Computed values

Crystal & Symmetry & Case & Method & Remark & Electron affinity [eV] \\
\hline
MnCs$_2$Br$_6$(111) slab & No. 225 & 12.2 Å film & HSE06 hybrid DFT & - & 5.40 \\
CdZn2O3 & I-4m2 & (100) surface, 5.0 Å film & HSE06 hybrid DFT & - & 4.07 \\
TiZr$_2$S$_3$Se$_3$ & No. 8 & 2D form, 2 layers & DFT-LDA & - & 5.67 \\
SnKBr$_3$(100) slab & No. 63 & 4.3 Å film & HLE16 & - & 3.51 \\
ZnMnF$_4$(010) slab & No. 14 & 9.6 Å film & r2SCAN meta-GGA & not the ground state & 4.12 \\
alpha-Cu$_2$BaSe$_2$(001) slab & - & 16.0 Å film & DFT (PBEsol) & - & 2.31 \\
TaS$_2$H & No. 160 & 2D form, 4 layers & TASK & doubtful & 3.84 \\
Ga2SeS & R3m & sheet, 2 layers & HSE06@PBE & doubtful & 3.33 \\
LaSeCl & Pnma & (100) surface, 7.5 Å film & DFT-LDA & - & 4.20 \\
CuMgNaF$_6$(11-20) slab & No. 149 & 10.3 Å film & HSE06 hybrid DFT & doubtful: the run may have ended in a false, metastable or unconverged electronic or spin state & 6.95 \\
Pb3SSeTe & C2/m & (110) surface, 12.4 Å film & optB86b-vdW & - & 3.84 \\
Lu2TiO5 & Cmcm & (001) surface, 15.4 Å film & HSE06 hybrid DFT & - & 1.03 \\